| crystal | space group | system | method | remark | result |
|---|---|---|---|---|---|
| In2SnGeSe4 | P2/m, No. 10 | - | DFT (LDA) | - | average volume per atom 23.7 Å^3/atom |
| AgGeBi | P3m1, No. 156 | - | AM05 | doubtful: it includes the strain energy of another functional's geometry | ΔH_f 0.21 eV atom⁻¹ |
| SrPtSi3 | Fmm2, No. 42 | - | SG4 | - | DOS within ~0.4 eV of E_F 0.296 states/eV per atom |
| La2Mn3CoGe4 | C222, No. 21 | - | DFT-PBEsol | - | DOS within ~0.4 eV of E_F 0.777 states/eV per atom; spin polarisation near the Fermi level -19.20 %; Hill shear modulus 56.81 GPa; Hill Young's modulus E_H 146.2 GPa; max. Γ phonon freq. (computed cell) 290.3 cm^-1; max. atomic spin moment m_s 2.438 μB |
| Hf2SnZrSe8 | P3m1, No. 156 | - | MS1 | - | computed direct band gap 1.273 eV |
| CuInSiS4 | I-4 | +1% biaxial strain in the (001) plane, other dimensions held | DFT-r2SCAN | without LO-TO splitting | ω_max(Γ) 516 cm^-1 |
| Ta5In3 | Cmmm | - | DFT-r2SCAN | - | frequency of the lowest Γ-point optical mode (negative values denote imaginary frequencies) 88.02 cm^-1 |
| ScCu2Ga3 | P6/mmm, No. 191 | - | DFT-PBEsol | - | DOS within ~0.2 eV of E_F 0.299 states/eV per atom; Hill shear modulus 62.71 GPa; Hill Young's modulus E_H 158.1 GPa; elastic tensor component C11 180.1 GPa; elastic tensor component C12 63.13 GPa; elastic tensor component C13 71.14 GPa |